Calculated properties

With PBEsol+D3(BJ), we obtain for a neutral In-on-Al antisite (site 2 of 2) in InGaAlAs3 in Cm (36-atom simulation cell, with respect to the elemental phases) (remark: doubtful: it includes the strain energy of another functional's geometry) a formation energy E_f of 0.6 eV.

With LDA, we obtain for the neutral Ga vacancy (site 2 of 3) in ordered In0.5Ga0.5N in Cm (36-atom simulation cell, with respect to the elemental phases) (remark: doubtful: it includes the strain energy of another functional's geometry) a formation energy E_f of 7.6 eV.

With PBE+rVV10L, we obtain for the neutral S vacancy (site 3 of 8) in NbW2MoS8 in P3m1 (36-atom simulation cell, with respect to the elemental phases) (remark: doubtful: it includes the strain energy of another functional's geometry) a formation energy E_f of 2.4 eV.

With optB86b-vdW, we obtain for a neutral W-on-Te antisite (site 5 of 7) in WMo3SeTe7 in P3m1 (36-atom simulation cell, with respect to the elemental phases) (remark: doubtful: it includes the strain energy of another functional's geometry) a formation energy E_f of 4.6 eV.

Calculations on a neutral C-on-N antisite in HfWCN in P3m1 (36-atom simulation cell, with respect to the elemental phases) with r²SCAN yield a formation energy E_f of 1.9 eV.

Calculations on the neutral F vacancy (site 1 of 2) in Y2PF3 in Cmmm (24-atom simulation cell, with respect to the elemental phases) with SevenNet-0 (machine-learned potential) yield a formation energy E_f of 5.6 eV.

With PBEsol, we obtain for a neutral Sb-on-In antisite in Mg4InSb in R-3m (24-atom simulation cell, with respect to the elemental phases) a formation energy E_f of -0.3 eV.

With r²SCAN, we obtain for the neutral Ru vacancy in RuNiSi2 in P21 (32-atom simulation cell, with respect to the elemental phases) a formation energy E_f of 2.2 eV.

Calculations on a neutral W-on-Ta antisite in TaWS4 in P-6m2 (24-atom simulation cell, with respect to the elemental phases) with rVV10 (remark: doubtful: it includes the strain energy of another functional's geometry) yield a formation energy E_f of 0.5 eV.

With PBEsol, we obtain for the neutral Ru vacancy in BiRuO3 in R3c (30-atom simulation cell, with respect to the elemental phases) a formation energy E_f of -0.4 eV.

With PET-OMat-S (machine-learned potential), we obtain for a neutral Ag-on-Se antisite (next to 3 Cr and 1 In) in AgInCr4Se8 in F-43m (28-atom simulation cell, with respect to the elemental phases) a formation energy E_f of 2.5 eV.

With WC, we obtain for the neutral Sr vacancy in cubic SrTiO3 in Pm-3m (40-atom simulation cell, with respect to the elemental phases) (remark: doubtful: it includes the strain energy of another functional's geometry) a formation energy E_f of 8.8 eV.

With LDA, we obtain for the neutral Se vacancy (5-fold site) in La4Se3O4 in Amm2 (33-atom simulation cell, with respect to the elemental phases) (remark: doubtful: it includes the strain energy of another functional's geometry) a formation energy E_f of 1.0 eV.

Calculations on the neutral Co vacancy in Ti2IrCo in P4/mmm (32-atom simulation cell, with respect to the elemental phases) with SevenNet-0 (machine-learned potential) yield a formation energy E_f of 0.8 eV.

With PET-OMAD-S (machine-learned potential), we obtain for a neutral Na vacancy (site 2 of 2) in Na2Au2PbGe in Cm (24-atom cell, from the pure elements) a formation energy E_f of 1.3 eV.

Calculations on a neutral O interstitial in HfZrSi2O8 in Pm (24-atom cell, from the pure elements) with r²SCAN (remark: doubtful: it includes the strain energy of another functional's geometry) yield a formation energy E_f of 1.4 eV.

Calculations on the neutral O vacancy (next to 3 Mg and 1 Pt) in Mg2PtO4 in Imma (28-atom simulation cell, with respect to the elemental phases) with SevenNet-0 (machine-learned potential) yield a formation energy E_f of 3.3 eV.

With PBE+D3, we obtain for the neutral Al vacancy in wurtzite AlN (biaxially strained by +2.4% in the (0001) plane, supercell of 48 atoms, nitrogen-rich) (remark: doubtful: it includes the strain energy of another functional's geometry) a formation energy E_f of 6.0 eV.

With PET-OMat-S+D3(BJ) (machine-learned potential), we obtain for the neutral Al vacancy in ordered Ga0.5Al0.5P in P3m1 (36-atom simulation cell, with respect to the elemental phases) a formation energy E_f of 5.1 eV.

Calculations on the neutral Sr vacancy in SrPtAs in P63/mmc (24-atom simulation cell, with respect to the elemental phases) with r²SCAN yield a formation energy E_f of 4.5 eV.

With MACE-MPA-0 (machine-learned potential), we obtain for a neutral Ir-on-Ru antisite in RuIr in P-6m2 (in the ruthenium-rich limit, using a cell of 36 atoms) a formation energy E_f of 0.1 eV.

Calculations on the neutral Ga vacancy (next to 3 Ga, 4 Ge and 3 Si) in GaSiGe2 in P1 (32-atom simulation cell, with respect to the elemental phases) with PET-OMat-S (machine-learned potential) (remark: doubtful: it relaxed to a cell whose proportions differ from the given one's by over 8%) yield a formation energy E_f of 0.5 eV.

Calculations on a neutral C interstitial in RuB2 in Pmmn (in the boron-rich limit, using a cell of 24 atoms) with SevenNet-0 (machine-learned potential) yield a formation energy E_f of 3.4 eV.

Calculations on a neutral Si-on-Ge antisite in SnGeSi6 in P-42m (32-atom cell, from the pure elements) with PBE yield a formation energy E_f of 0.0 eV.

With PBEsol, we obtain for the neutral P vacancy (next to 6 Ti) in TiWCP in P-6m2 (32-atom simulation cell, with respect to the elemental phases) (remark: doubtful: it includes the strain energy of another functional's geometry) a formation energy E_f of 2.9 eV.

Calculations on the neutral Sb vacancy (site 4 of 5) in BiSb5S4Te5 in P1 (30-atom simulation cell, with respect to the elemental phases) with optB88-vdW (remark: doubtful: it includes the strain energy of another functional's geometry) yield a formation energy E_f of 2.0 eV.

With MACE-MPA-0 (machine-learned potential), we obtain for a neutral Na interstitial in Na2Te in Fm-3m (in the tellurium-rich limit, using a cell of 24 atoms) a formation energy E_f of 1.5 eV.

With PBEsol, we obtain for the neutral Eu vacancy in rock salt EuO (in the oxygen-rich limit, using a cell of 32 atoms) a formation energy E_f of -3.7 eV.

With LDA, we obtain for a neutral Zr-on-Si antisite in ZrCuSiAs in P4/nmm (32-atom simulation cell, with respect to the elemental phases) (remark: doubtful: it includes the strain energy of another functional's geometry) a formation energy E_f of 2.7 eV.

Calculations on a neutral P vacancy in GaB3P4 in P-43m (32-atom cell, from the pure elements) with PBE yield a formation energy E_f of 2.9 eV.

Calculations on the neutral Cl vacancy (3-fold site) in cotunnite (PbCl2) in Pnma (in the chlorine-rich limit, using a cell of 24 atoms) with PW91 (remark: doubtful: it includes the strain energy of another functional's geometry) yield a formation energy E_f of 3.0 eV.

Calculations on a neutral As-on-Nb antisite in NbAs2 in I4/mmm (in the niobium-rich limit, using a cell of 27 atoms) with LDA (remark: doubtful: it includes the strain energy of another functional's geometry) yield a formation energy E_f of 4.1 eV.